Compound  Symmetry  Theory  Result
BaCaCdBr6  P-31c  r2SCAN+rVV10  effective mass of conduction electrons within the a–b plane 0.53 m0; c-axis electron effective mass 0.67 m0
Ag3F8  P21/c  r2SCAN  net magnetization 0.00 Bohr magnetons per atom